Computed values

With r2SCAN+U, we obtain for Mn3O12P3Pb (Imma) a shear modulus of 47.3 GPa, a Young's modulus of 124 GPa, a Poisson ratio of 0.31, a density of 4.56 g/cm³, a hydrostatic bulk modulus of 107 GPa and a universal anisotropy index of 0.16.
Calculations on Cu5Ga2Zn (I4/mmm) with DFT-r2SCAN yield a reflectance (450 nm) of 63 %, a reflectance (550 nm) of 64 %, a reflectance (633 nm) of 64 % and a reflectance (650 nm) of 64 %.